First-principles data

Within r²SCAN, KCsSb2O4 (space group C2, no. 5) is found to have a mean Bader basin volume (Cs) of 35.9 Å³, a mean Bader basin volume (K) of 22.9 Å³, a mean Bader basin volume (Sb) of 26.3 Å³ and a mean Bader basin volume (O) of 17.3 Å³. Within r²SCAN, ZnCu2La (space group Pnma, no. 62) is found to have a mean Bader basin volume (La) of 22.1 Å³, a mean Bader basin volume (Cu) of 16.6 Å³ and a mean Bader basin volume (Zn) of 18.1 Å³. Rh2NbYSb2 (space group Pmn2_1, no. 31) was studied in r²SCAN, where its mean Bader basin volume (Y) equals 15.2 Å³, its mean Bader basin volume (Nb) equals 15.6 Å³, its mean Bader basin volume (Rh) equals 21.6 Å³ and its mean Bader basin volume (Sb) equals 26.6 Å³. Na2RbGeF8 (space group P2/m, no. 10) was studied in r²SCAN, where its mean Bader basin volume (Rb) equals 25.2 Å³, its mean Bader basin volume (Na) equals 8.7 Å³, its mean Bader basin volume (Ge) equals 5.4 Å³ and its mean Bader basin volume (F) equals 15.9 Å³. CoNa5O2Se (space group P4/mmm, no. 123) was studied in r²SCAN, where its mean Bader basin volume (Na) equals 9.9 Å³, its mean Bader basin volume (Co) equals 35.6 Å³, its mean Bader basin volume (O) equals 18.3 Å³ and its mean Bader basin volume (Se) equals 49.8 Å³. Within r2SCAN+U, MnZnNa2O4 (space group P2/m, no. 10) is found to have a mean Bader basin volume (Na) of 7.6 Å³, a mean Bader basin volume (Zn) of 8.8 Å³, a mean Bader basin volume (Mn) of 7.0 Å³ and a mean Bader basin volume (O) of 12.8 Å³. Within r2SCAN+rVV10, PbS (space group P6_3mc, no. 186) is found to have a mean Bader basin volume (Pb) of 24.9 Å³ and a mean Bader basin volume (S) of 29.1 Å³. Within r²SCAN, MnCa2N3 (space group C2/c, no. 15) is found to have a mean Bader basin volume (Ca) of 12.3 Å³, a mean Bader basin volume (Mn) of 8.1 Å³ and a mean Bader basin volume (N) of 15.9 Å³. Within r²SCAN, RuMoY (space group Imma, no. 74) is found to have a mean Bader basin volume (Y) of 14.7 Å³, a mean Bader basin volume (Mo) of 19.2 Å³ and a mean Bader basin volume (Ru) of 22.1 Å³. AlPdY (space group P2_1/m, no. 11) was studied in r²SCAN, where its mean Bader basin volume (Y) equals 15.9 Å³, its mean Bader basin volume (Pd) equals 30.5 Å³ and its mean Bader basin volume (Al) equals 13.3 Å³. Ni2Bi3Te (space group C2/m) was studied in r²SCAN, where its mean Bader basin volume (Ni) equals 13.5 Å³, its mean Bader basin volume (Bi) equals 29.4 Å³ and its mean Bader basin volume (Te) equals 29.4 Å³. Within r²SCAN, AlPtZr2 (space group Amm2, no. 38) is found to have a mean Bader basin volume (Zr) of 15.8 Å³, a mean Bader basin volume (Pt) of 28.8 Å³ and a mean Bader basin volume (Al) of 17.3 Å³. RhF5 (space group C2/c, no. 15) was studied in r2SCAN+rVV10, where its mean Bader basin volume (Rh) equals 9.6 Å³ and its mean Bader basin volume (F) equals 12.9 Å³. Within r²SCAN, UCa3O6 (space group R-3, no. 148) is found to have a mean Bader basin volume (Ca) of 12.4 Å³, a mean Bader basin volume (U) of 14.3 Å³ and a mean Bader basin volume (O) of 16.8 Å³. Cu6Fe2SnS8 (space group P-4m2) was studied in r²SCAN, where its mean Bader basin volume (Cu) equals 13.4 Å³, its mean Bader basin volume (Fe) equals 11.1 Å³, its mean Bader basin volume (Sn) equals 18.1 Å³ and its mean Bader basin volume (S) equals 23.0 Å³. Na2Cd(SeO4)2·2H2O (space group P2_1/c, no. 14) was studied in r²SCAN, where its mean Bader basin volume (Na) equals 8.8 Å³, its mean Bader basin volume (Cd) equals 14.5 Å³, its mean Bader basin volume (H) equals 1.6 Å³, its mean Bader basin volume (Se) equals 8.4 Å³ and its mean Bader basin volume (O) equals 16.5 Å³.